the gas-phase dissociative ionization e⁻ + GaMe2(SMe) → GaMe(SMe) + CH3⁺ + 2 e⁻ by CCSD(T)//ωB97X-D3(BJ) (remark: not checked against measurements) -> 0 K thermochemical threshold energy 13.03 eV
gaseous InBr3(SMe2), name: tribromo(dimethyl sulfide)indium by r2SCAN-D4//ωB97X-D3(BJ) (remark: not checked against measurements; DFT may falsely share the charge between the ion's pieces) -> adiabatic ionisation potential (AIP) for forming the cation as weakly bound fragments 8.81 eV
sodium–magnesium neutral-atom pair in isolation, lowest state found, impact parameter b = 0, vs. E_cm by scalar-relativistic ωB97M-V (remark: not checked against measurements) -> internuclear separation at closest approach for E = 1000 eV 0.3365 angstrom, internuclear separation at closest approach for E = 3000 eV 0.2038 angstrom
interstitial O2 in low-density a-InGaZnO4 (4.75 g/cm³), at a site next to a void, relaxing in charge state 0 to triplet O2 with one O not bonded to any metal and the other bonded to Zn at 2.49 Å, Fermi level at the CBM, relative to O2 gas by HISS (remark: a learned potential made the glass; not checked against measurements, and a related check on crystals missed; without dispersion; one site in one model) -> defect formation energy E^f[X^q] for q = 0 -0.04 eV, defect formation energy E^f[X^q] for q = -1 -1.03 eV, defect formation energy E^f[X^q] for q = -2 -1.11 eV
HfZrO4 (Pc), C on O's site next to Si on Hf's site, an ordered alloy, in its lowest form at each charge by DFT-r2SCAN (remark: its two charges lie on unlike sites or axes; not checked against measurements) -> ε(2+/1+) − E_v 2.49 eV, dε(+2/+1)/dP, referenced to the VBM 39 meV/GPa, pressure dependence of the (+2/+1) level depth below E_C, d(E_C − E_T)/dP -26 meV/GPa
clean ruthenium (0001) surface, reaction HfCp(NMe2)3 → C11H22HfN3* + H* (by C-H scission; HfCp(NMe2)3 = (cyclopentadienyl)tris(dimethylamido)hafnium) at a full inhibitor layer of benzaldehyde (bound by benzaldehyde → C7H5O* + ½ H2; 2.5 per nm²), A = 1.57 nm² per cell by r2SCAN+rVV10 (remark: not checked against measurements; a product has no bond to the surface, and might desorb) -> reaction energy before product desorption, relative to the separated reactants -0.16 eV
single Ru adatom on a single pseudomorphic layer of Ni on Cu(100) by DFT-PBEsol (remark: the adatom is metastable, as it's lower once it enters or rearranges the surface; the added element's arrangement is assumed) -> place-exchange energy with a surface atom -0.075 eV
α-cristobalite SiO2(101) with 4.9 single silanols per nm², F atom (bonded to B; F-B 1.37 Å; one of 2 alike) of intact adsorbed BF3, coverage 0.61 per nm² by HSE06 ΔSCF on r2SCAN+rVV10 geometries (remark: its lab check passed, but had no case like this) -> F 1s core-level binding energy (CLBE, from the surface's pre-adsorption vacuum level, aligned to one measured peak) 692.29 eV
reaction Al(C2H5)(Cp)* → Al(C2H5)* + (Cp)* on Al-terminated Al3Ti(110) by RPBE//rev-vdW-DF2 (remark: the saddle has no imaginary mode on a rigid slab) -> intrinsic activation energy of the surface step, from the adsorbed reactant 0.16 eV
gaseous TaI3, name: tantalum triiodide by r2SCAN-D4//ωB97X-D3(BJ) (remark: not checked against measurements; a ground state's spin is unsure; probably a little low, as the bonds to iodine come out too short) -> vertical electron affinity (VEA) 1.68 eV
CH4 on the unpassivated (111) face of bixbyite-phase Y2O3, molecular adsorption, coverage 0.52 nm⁻² by r2SCAN+rVV10 -> deformation energy of the substrate 0.01 eV, ΔE_def of the adsorbate 0.01 eV, interaction energy of the deformed adsorbate and surface -0.36 eV, nonlocal dispersion contribution to the adsorption energy -0.13 eV, ΔZPE of adsorption 0.04 eV, highest harmonic wavenumber of the adsorbate 3145 cm^-1
gaseous MoOI4 by ωB97M-V//PBE0-D3(BJ) (remark: spin-contaminated) -> spin multiplicity of the ground state 1
gas-phase dissociation Mo(allyl)(CO)2 → Mo(CO)2 + allyl by B2GP-PLYP-D3(BJ)//ωB97X-D3(BJ) (remark: not checked against measurements; a ground state's spin is unsure) -> bond dissociation energy at 0 K 3.13 eV
missing N atom near the interface of a SiO2 film on GaN(1-100), 0.5 Å into the GaN from interface 1, total charge +2, reaction: H in the N vacancy → the vacancy + H on a nearby anion by HISS + transition-state theory with a kT/h prefactor (remark: one path at one site in one model; not checked against measurements) -> log10(k_forward [s⁻¹]), ZPE included, at 125 °C -20.2, log10(k_forward [s⁻¹]), ZPE included, at 400 °C -6.4, log10(k_rev/s⁻¹) with zero-point energy correction at 125 °C -26.3, log10(k_rev/s⁻¹) with zero-point energy correction at 400 °C -10.1
tetragonal rutile stannic oxide, V(Sn)–H(i) pair, charge -2, spin 1/2, about C1 symmetry, nucleus: Sn with 6 O at 2.05 to 2.08 Å, 4.0 Å from the atom with the most spin by DD-PBE0 on HSE06 geometries -> Voronoi atomic spin population ρ 0.000 electrons
diamond cubic silicon, Zn(Si)–Zn(Si) pair, charge 0, spin 1, about D3d symmetry, nucleus: Si with 4 Si at 2.36 Å, 3.83 Å from the atom with the most spin, mean of 6 alike by r2SCAN on HSE06 geometries (remark: the ground state is unsure; probably depends on the cell's size; the isotropic part lacks core polarization) -> isotropic part of the ²⁹Si hyperfine tensor -2.77 MHz, anisotropic HF interaction constant b for ²⁹Si (defined by A∥ = a + 2b) -1.10 MHz